Simulation summary

PBEsol on HSE06 geometries run on bilayer of a-HfO2 on top of a-Al2O3, interstitial H (charge -1; 0.2 Å into the amorphous HfO2 from the interface; nearest its centre are H at 0.0 Å, Hf at 1.9 Å and Hf at 2.0 Å) in a stack (remark: atoms' shifts narrowly missed their lab check; one small model of the interface; includes a wider rearrangement of the stack) finished: defect-induced initial-state Al 2p binding-energy shift averaged over 2 atoms 3.2 Å from the defect center (higher-valued of 2 site types at that distance) = -0.07 eV, defect-induced initial-state O 1s core-level shift for one atom 3.3 Å from the defect center = -0.01 eV, defect-induced initial-state O 1s core-level shift for one atom 3.6 Å from the defect center = -0.12 eV
PBEsol on r2SCAN geometries run on a-Al2O3 between two Mo(110) contacts (6.2 extra O/nm²), C on O's site (0.9 Å outside the electrode's outer plane; nearest its centre are C at 0.0 Å, Al at 1.9 Å and Mo at 2.0 Å) in a stack (remark: atoms' shifts narrowly missed their lab check; one small model of the interface; the stack has a lower, rebuilt form; includes a wider rearrangement of the stack; atoms move off their sites) finished: defect-induced initial-state Al 2p core-level shift for one atom 3.7 Å from the defect center = -0.14 eV, defect-induced ΔE_B(Mo 3d) (initial state, one atom 3.9 Å from the defect center, lower of 2 distinct values there) = -0.38 eV, defect-induced Mo 3d XPS binding energy shift in the initial-state approximation for the one atom of the higher-valued of 2 types located 3.9 Å from the center of the defect = 0.27 eV, defect-induced initial-state Mo 3d core-level shift for one atom 4.0 Å from the defect center = -0.38 eV